When NaHCl$_{2}$ (No. 58) (+4.5% uniaxial strain along [010]) is calculated with SCAN, the computed band gap is 6.1 eV.
We ran HSE on KNbO3 (Amm2) and found that its computed smallest direct gap is 4.547 eV.
We ran WC on Ni$_{2}$SiSe$_{4}$ (No. 227) and found that its formation energy is -0.3 eV/atom.
When Pb$_{6}$SnSSe$_{6}$ (No. 160) is calculated with GGA-PBEsol, the bulk modulus is 55 GPa.